Relaxed structures from a DFT study of a recoiling Te atom in Sb2Te3; tetradymite structure, bonded to 3 Sb, 140-atom cell at 0 K, at r2SCAN+rVV10's lattice, away from that neighbour, 86° from pointing at a bonded neighbour, 122° from the c axis, on a line that passes 1.2 Å from the Te atom 3.7 Å ahead

They can include metastable forms, forms that only their symmetry keeps from distorting, and reference structures, such as a clean host or a free molecule. Many lattices were held, and may come from another functional. Learned potentials proposed many of the starting structures, and made any amorphous part.

A supercell after a recoil (56 Sb and 84 Te atoms), relaxed in r2SCAN:
140
Lattice="-10.7144 -8.6604 -10.3616 -6.4286 13.6091 -10.3616 8.5715 -12.3719 -10.3616" pbc="T T T"
Te -6.387 -6.15 -27.433
Te -6.406 -11.101 -24.487
Te -4.269 -7.384 -24.523
Te -8.578 -7.345 -24.498
Te -10.664 -3.567 -24.502
Te -12.735 0.014 -24.465
Te -6.387 -3.623 -24.445
Sb -10.424 -1.08 -23.018
Sb -4.265 -12.369 -22.826
Sb -6.419 -8.591 -22.808
Sb -2.114 -8.637 -22.815
Sb -4.204 -4.968 -22.778
Sb -8.534 -4.861 -22.795
Sb -1.888 -1.354 -22.656
Sb -6.267 -1.31 -22.656
Te -2.117 -13.637 -20.892
Te -4.308 -9.854 -20.897
Te -6.45 -6.11 -20.879
Te -4.241 -17.331 -20.802
Te -6.387 -13.583 -20.823
Te -8.536 -9.821 -20.794
Te -2.105 -6.16 -20.839
Te -10.674 -6.12 -20.772
Te -4.242 -2.463 -20.805
Te -12.708 -2.4 -20.779
Te -8.544 -2.42 -20.781
Te -10.622 1.311 -20.773
Te 0.148 -2.532 -20.69
Te -1.942 1.147 -20.651
Te -14.939 1.225 -20.693
Te -6.335 1.291 -20.69
Sb -0.004 -14.883 -18.962
Sb -2.174 -11.122 -19.01
Sb -4.288 -7.381 -18.96
Sb 0.119 -7.4 -18.867
Sb -2.111 -18.555 -18.774
Sb -4.269 -14.821 -18.838
Sb -6.402 -11.106 -18.815
Sb -8.533 -7.368 -18.791
Sb -10.64 -3.676 -18.789
Sb -6.421 -3.662 -18.824
Sb -8.493 0.04 -18.805
Sb -4.25 0.051 -18.787
Sb -14.949 3.705 -18.771
Sb -10.656 3.716 -18.793
Sb -6.358 3.722 -18.782
Sb -2.077 3.722 -18.809
Sb -2.053 -3.738 -18.717
Sb 2.266 -3.704 -18.736
Sb -12.761 0.039 -18.739
Sb 0.075 -0.037 -18.737
Te -0.082 -12.449 -17.392
Te -2.214 -8.642 -17.352
Te -2.109 -16.035 -17.157
Te -4.234 -12.365 -17.172
Te -4.266 -4.957 -17.154
Te 2.154 -8.666 -17.143
Te -6.367 -8.637 -17.146
Te 0.086 -4.999 -17.068
Te -8.492 -4.926 -17.078
Te -2.06 -1.275 -17.061
Te -10.614 -1.216 -17.073
Te -6.375 -1.225 -17.092
Te -12.763 2.496 -17.063
Te -8.488 2.501 -17.087
Te -4.215 2.498 -17.089
Te 0.042 2.498 -17.085
Te -10.666 6.235 -17.072
Te -6.363 6.258 -17.074
Te 2.265 -1.277 -17.029
Te 0.602 -11.379 -14.446
Te -0.827 -9.026 -14.281
Te -10.67 1.249 -14.15
Te -8.53 -9.938 -14.089
Te -10.661 -6.225 -14.114
Te -6.399 -6.173 -14.099
Te 2.204 -6.112 -14.096
Te -12.814 -2.485 -14.134
Te -8.535 -2.484 -14.131
Te -4.251 -2.416 -14.085
Te 0.03 -2.401 -14.081
Te -6.372 1.269 -14.129
Te -2.102 1.322 -14.108
Te -8.501 4.972 -14.138
Te -4.216 5.002 -14.12
Te -10.598 8.652 -14.086
Te -6.323 8.668 -14.082
Te 2.412 -13.839 -13.956
Te -4.376 -9.872 -14.017
Te 4.398 -9.927 -14.038
Te -2.142 -5.96 -14.012
Sb -6.412 -11.146 -12.379
Sb 6.543 -11.13 -12.361
Sb -8.519 -7.446 -12.384
Sb 4.343 -7.423 -12.381
Sb -10.668 -3.734 -12.446
Sb -6.407 -3.667 -12.381
Sb 2.207 -3.619 -12.379
Sb -8.541 0.015 -12.442
Sb -4.247 0.078 -12.419
Sb 0.035 0.082 -12.408
Sb -6.357 3.737 -12.423
Sb -2.054 3.809 -12.415
Sb -8.449 7.391 -12.425
Sb -4.155 7.435 -12.414
Sb 2.4 -11.273 -12.271
Sb -2.231 -10.81 -12.282
Sb -4.311 -7.269 -12.338
Sb 0.087 -7.116 -12.3
Sb -2.122 -3.53 -12.336
Sb -6.326 11.115 -12.341
Te 2.178 -8.659 -10.47
Te -8.533 -5.013 -10.48
Te -6.384 -1.225 -10.47
Te -8.542 2.5 -10.489
Te -10.626 -8.681 -10.376
Te -6.38 -8.649 -10.395
Te -2.097 -8.583 -10.391
Te -4.248 -4.899 -10.405
Te -2.094 -1.119 -10.376
Te -4.22 2.533 -10.423
Te -6.33 6.188 -10.411
Te 0.036 -4.777 -10.329
Sb -4.087 5.068 -8.576
Sb -6.388 1.341 -8.499
Sb -6.399 -6.159 -8.428
Sb 2.166 -6.132 -8.447
Sb -4.28 -2.359 -8.43
Sb 0.039 -2.357 -8.416
Sb -2.095 1.337 -8.416
Sb -2.112 -6.064 -8.317
Te 4.328 -7.396 -6.767
Te -6.414 -3.65 -6.79
Te 2.199 -3.669 -6.748
Te -2.099 -3.605 -6.7
Te -4.282 0.068 -6.732
Te 0.053 0.097 -6.709
Te -2.08 3.766 -6.714
Te -4.153 7.426 -6.708
Te -2.033 -1.268 -3.691
